First-principles data

Crystal, System, Method, Remark, Quadrupole coupling constant C_Q of ¹¹⁵In [MHz]
amorphous InGaZnO4 (cooled at 3 K/ps), "In atom (bonded to 6 O; 2.77 Å from the defect) at interstitial H (charge +1; as a hydroxyl; nearest metals Zn at 2.4 Å, In at 2.6 Å, In at 2.7 Å, In at 2.8 Å and In at 2.8 Å)", LAK on r²SCAN geometries, "such values missed their lab check, which had only other elements; a learned potential made the glass", -203